compound  system  method  remark  orders of magnitude by which uptake on W(110) is faster than on Si₃N₄ at 150 °C  orders of magnitude by which uptake on W(110) is faster than on Si₃N₄ at 250 °C  orders of magnitude by which uptake on W(110) is faster than on Si₃N₄ at 350 °C
clean W(110) vs. a-Si₃N₄, σ(NH₂) = 4.3 nm⁻², σ(NH) = 4.3 nm⁻²  initial uptake of Mo(CO)6 after the inhibitor pyrrole (100 Pa; a full layer wherever it stays), 10 Pa precursor partial pressure  transition-state theory on rev-vdW-DF2//r2SCAN+rVV10 (no better than guessing on published processes)  this method missed its lab check on sticking probabilities; first steps on ideal surfaces, not a film's selectivity; one patch of a glass that a learned potential made; the slab has a lower form; this approach missed its lab check on selectivity; uptake on Si3N4 is rough; uptake on W(110) is rough  -7.7  -6.7  -6.0